Computed values

With r²SCAN, we obtain for Co₅Ni₄Cu₂Ag (No. 8) a net magnetic moment of 1.01 μB/atom.